compound, symmetry, functional, result
tetragonal Pd4PtInGe, "P4/mmm, no. 123", DFT-r2SCAN, shortest Pd–Ge distance 2.50 angstrom; shortest Pt–In distance 2.84 angstrom
rhombohedral YPdPtZn, "R3m, no. 160", DFT-r2SCAN, shortest Pt–Zn distance 2.59 angstrom; shortest Pd–Zn distance 2.63 angstrom; shortest Y–Pd distance 2.90 angstrom
tetragonal KMnAs, "P4/nmm, no. 129", r²SCAN+rVV10, shortest Mn–As distance 2.60 angstrom; shortest K–As distance 3.33 angstrom
AgCu4(PO4)3, C2/c, r²SCAN+U, shortest P–O distance 1.52 angstrom; shortest Cu–O distance 1.92 angstrom; shortest Ag–O distance 2.47 angstrom
Y2InSi2, Pbam, DFT-r2SCAN, nearest-neighbour Si–Si distance 2.35 angstrom; shortest In–Si distance 2.87 angstrom; shortest Y–Si distance 2.93 angstrom
hexagonal Ti4InC2Sb, "P-6m2, no. 187", DFT-r2SCAN, shortest Ti–C distance 2.13 angstrom; shortest Ti–Sb distance 2.90 angstrom; shortest Ti–In distance 3.03 angstrom
rhombohedral SrCu2Ga, "R-3m, no. 166", DFT-r2SCAN, shortest Cu–Ga distance 2.47 angstrom; shortest Sr–Cu distance 3.01 angstrom
TlZnMoF6, Imma, r²SCAN+U, shortest Zn–F distance 1.95 angstrom; shortest Mo–F distance 2.06 angstrom; shortest Tl–F distance 2.56 angstrom